Simulation summary

Formula  Symmetry  System  Method  Remark  Surface energy [J/m2]
MgY2Ga2 intermetallic  P4/mbm, No. 127  (100) slab, 14.6 Å film  vdW-DF3-opt2  doubtful: it includes the strain energy of another functional's geometry  1.46
La6CSb2  Fm-3m, No. 225  (111) slab, 17.3 Å film  hybrid DFT (HSE06)  doubtful: it includes the strain energy of another functional's geometry  0.64
FeCoPtNi intermetallic  I-4m2, No. 119  (100) slab, 3.7 Å film  PET-OMat-S (machine-learned potential)  -  2.25
NaLi4NBr2  R-3m  (11-20) surface, 9.5 Å film  DFT (LDA)  doubtful: it includes the strain energy of another functional's geometry  0.43